Formula  Case  Method  Remark  Result
NF3 adsorbed on Ir(111), with a quarter layer of O in fcc hollows (2×2)  coverage 0.98 per nm², intact  vdW-DF2  not checked against measurements; at best metastable, as a reacted form is lower in r2SCAN+rVV10  adsorption energy (negative if bound) -0.22 eV
reaction CoF(NH2)(g) + e⁻ → CoF⁺(g) + NH2⁻(g) + e⁻  -  B2GP-PLYP-D3(BJ)//ωB97X-D3(BJ)  not checked against measurements  0 K thermochemical threshold energy 11.50 eV